Calculated properties

| Formula | Space group | Case | Method | Remark | Surface formation energy [J m⁻²] |
|---|---|---|---|---|---|
| CuPdS2(011) | Pmna | - | r²SCAN | - | 0.6 |
| ZnInGeAs3(112) | Cm | - | r²SCAN+rVV10 | - | 0.8 |
| YPd2Al3(30-31) | P6/mmm | - | r²SCAN | - | 1.6 |
| orthorhombic ZnSnN2(110) | Pna21 | - | r²SCAN | may be polar | 1.6 |
| beta-Nb2N(21-31) | - | - | r²SCAN | - | 2.7 |
| ThRu3Si2(21-31) | P6/mmm | - | r²SCAN+rVV10 | - | 2.3 |
| Zn8In7BP8S8(012) | P1 | - | r²SCAN | may be polar | 0.8 |
| Mg3CdSe4(120) | Pmn21 | - | r²SCAN+rVV10 | - | 0.6 |
| CuSbTe(301) | Pnma | - | r²SCAN | - | 0.3 |
| Sc2MgO(10-13) | P63/mmc | - | r²SCAN | - | 1.1 |
| hexagonal TiB2(10-11) | - | - | GGA-PBEsol | - | 3.5 |
| Cd3O2S(100) | Cmc21 | - | r²SCAN | - | 0.7 |
| AlB2-type YB2(10-11) | - | - | r²SCAN | - | 1.8 |
| TlZnPO4(10-1) | P21 | - | r²SCAN | - | 0.5 |
| AgBiCl4 | C2/c | (10-1) surface | r²SCAN | - | 0.1 |
| Ba2Zr3S8(021) | C2/m | - | r²SCAN+rVV10 | - | 0.6 |